First-principles data

MoO6RbSe (P312) | OFR2 | N(E) within ~0.2 eV of E_F 0.194 states/eV per atom
cobalt nickel silicide (CoNi2Si6) (P-3m1) | DFT (LDA) | N(E) within ~0.2 eV of E_F 0.181 states/eV per atom
HfZn intermetallic (P4/mmm), at the lattice parameters of TiZn | DFT-PBEsol | N(E) within ~0.2 eV of E_F 0.712 states/eV per atom | mean magnitude of the group velocity on the Fermi surface 5.278 10⁵ m/s | polarization-averaged intraband plasma energy 6.684 eV | unscreened plasma energy in the basal plane 7.399 eV | unscreened plasma frequency along c 4.952 eV | ρ × λ (directional average) 7.158 10⁻¹⁶ Ω m²
InLuZn intermetallic (P-62m) | AM05 (remark: doubtful) | N(E) within ~0.2 eV of E_F 0.365 states/eV per atom
Cd2ScPd2 intermetallic (C2/m) | BEEF-vdW | N(E) within ~0.2 eV of E_F 0.514 states/eV per atom
L21 GaNi2Ta | DFT-PBEsol | N(E) within ~0.2 eV of E_F 0.544 states/eV per atom | mean magnitude of the group velocity on the Fermi surface 3.688 10⁵ m/s | G_H 45.57 GPa | polycrystalline Young's modulus (Hill) 127.7 GPa | C11 234.3 GPa | C12 205.3 GPa
FOTb (P4/nmm), at the lattice parameters of ErOF | DFT-r2SCAN | N(E) within ~0.2 eV of E_F 1.599 states/eV per atom | degree of spin polarisation around E_F -99.96 % | largest local magnetic moment (spin contribution) 5.893 Bohr magnetons
GeRu2Sb (Pmc21) | TPSS | N(E) within ~0.2 eV of E_F 0.362 states/eV per atom
strontium cadmium oxide (SrCd3O4) (Pm-3m) | optB86b-vdW | N(E) within ~0.2 eV of E_F 0.159 states/eV per atom
Ti2NiAu intermetallic (P4mm) | DFT (LDA) | N(E) within ~0.2 eV of E_F 0.733 states/eV per atom | mean magnitude of the group velocity on the Fermi surface 2.995 10⁵ m/s
Ba4C3F (Pm-3m) | DFT-HSE06 | N(E) within ~0.2 eV of E_F 1.219 states/eV per atom
La2InCuSi2 (P-6m2) | DFT-PBEsol | N(E) within ~0.2 eV of E_F 0.699 states/eV per atom | G_H 46.99 GPa | polycrystalline Young's modulus (Hill) 117.6 GPa | C11 160.8 GPa | C12 67.88 GPa | C13 45.91 GPa
Pb3STe3Zn (R3m), at the lattice parameters of Hg3ZnSTe3 | mBEEF | N(E) within ~0.2 eV of E_F 0.134 states/eV per atom
TiNbPd2 (P4/mmm) | DFT (LDA) | N(E) within ~0.2 eV of E_F 1.034 states/eV per atom | mean magnitude of the group velocity on the Fermi surface 4.078 10⁵ m/s
CaNiPd intermetallic (Imma) | AM05 | N(E) within ~0.2 eV of E_F 0.750 states/eV per atom
C3NNb4 (Cmmm), at the lattice parameters of Hf4C3N | DFT-HSE06 | N(E) within ~0.2 eV of E_F 0.242 states/eV per atom